DFT results

formula	symmetry	case	theory	result
SnGeO2	P4/nmm	-1.5% biaxial strain in the (001) plane	LDA	ΔE vs. the undeformed cell 4.889 meV atom⁻¹; mean in-plane stress (negative in compression) -3.552 GPa
Rb2AgInCl6 double perovskite	Fm-3m	-1% biaxial strain in the (001) plane	PET-OMat-S+D3(BJ) (machine-learned potential)	ΔE vs. the undeformed cell 1.000 meV atom⁻¹; mean in-plane stress (negative in compression) -0.593 GPa
GeSiO4	#82	under biaxial strain of -2.4% in the (110) plane	PBEsol	ΔE vs. the undeformed cell 4.513 meV atom⁻¹; mean in-plane stress (negative in compression) -1.717 GPa
AlGa3O6	#8	+1% [001] uniaxial strain	PET-MAD-S 1.6 (machine-learned potential)	ΔE vs. the undeformed cell 0.832 meV atom⁻¹; σ (uniaxial, tension positive) 2.665 GPa
Ti3Ta3Al2C4	#156	+1% biaxial strain in (10-10), no Poisson relaxation	MACE-MPA-0 (machine-learned potential)	ΔE vs. the undeformed cell 3.725 meV atom⁻¹; mean in-plane stress (negative in compression) 4.521 GPa
21R-SiC	R3m	+3% uniaxial strain along [0001]	non-SCC DFTB (tight binding)	ΔE vs. the undeformed cell 10.13 meV atom⁻¹; σ (uniaxial, tension positive) 6.474 GPa
Zn8S2Se3Te3	Pm	-4.5% biaxial strain in the (001) plane	PBE	ΔE vs. the undeformed cell 38.35 meV atom⁻¹; mean in-plane stress (negative in compression) -5.752 GPa
GeSi2O6	#5	+3.6% biaxial strain in (010), no Poisson relaxation	PBE	ΔE vs. the undeformed cell 10.55 meV atom⁻¹; mean in-plane stress (negative in compression) 3.479 GPa